DFT results

r2SCAN+rVV10 run on LiGaGe2P4 in I-42m, temperature: 300 finished: lattice thermal conductivity along c at 300 K by the Boltzmann equation in r2SCAN = 28.29 W/(m K), rise in the lattice thermal conductivity in r2SCAN with dispersion forces at 300 K with one isotope of each element = 6.4 %